First-principles data

Formula  System  Theory  Remark  Result
(101)-oriented alpha-cristobalite SiO2 with 4.9 Q3 Si-OH surface sites per nm²  band of the O-H stretch of weakly hydrogen-bonded OH bonded to Si (one mode per cell) at the reacting site before the step O-H* + RuCp2 → O-Ru(C5H5)* + CpH, lateral cell size 1.6 nm²  PBEsol  not checked against measurements; rough, from few k-points  integrated IR absorption intensity per cell, summed over both in-plane polarisations 540 km/mol
hydroxylated monoclinic HfO2(001), with 7.6 bridging OH per nm²  band of the O-H stretch of OH bonded to two Hf (4 modes per cell) at the reacting site before the step O-H* + HfCl4 → O-HfCl3* + HCl, 1.1 nm² cell  PBEsol  not checked against measurements  IR intensity per cell with the field normal to the surface 42 km/mol
amorphous Si3N4 surface carrying 4.3 × 10¹⁴ NH2/cm² and 4.3 × 10¹⁴ NH/cm²  band of the antisymmetric Si-N stretch of NH bonded to two Si (one mode per cell), lateral cell size 1.2 nm²  rev-vdW-DF2  not checked against measurements; one small patch, and a learned potential made the glass  IR intensity per cell with the field normal to the surface 0.0 km/mol
Si(001)-(2×1) surface terminated with hydrogen except at the reaction site  band of the symmetric Si-H stretch of SiH3 bonded to Ge (2 modes per cell) at the reacting site after the step Si2H6(g) → SiH3* + SiH3* (at the two atoms of one dimer (bare Ge and bare Ge)), lateral cell size 2.4 nm²  rev-vdW-DF2  not checked against measurements; the product may have lower forms  IR intensity per cell with the field normal to the surface 45 km/mol